First-principles data

dried a-SiO₂ slab with a free OH coverage of 1.4 nm⁻² and strained Si exposed at the surface, O atom (in C7H5CoO2; bonded to C; accepting an H bond from O) of reacted CoCp(CO)2 (inserted into a surface Si-O bond), θ = 0.69 nm⁻²; r2SCAN ΔSCF on r2SCAN+rVV10 geometries (remark: its lab check passed, but had no case like this; one small patch, and a learned potential made the glass; the surface is metastable, as it has a lower form; other products may be lower); binding energy E_b of the oxygen 1s level with respect to the vacuum level of the surface without adsorbates (calibrated to one measured line) 539.56 eV; O 1s binding energy shift relative to the substrate peak 1.39 eV; initial-state component of the O 1s binding energy shift with respect to the substrate line 2.09 eV; final-state (screening) contribution to the O 1s binding energy shift from the substrate line -0.70 eV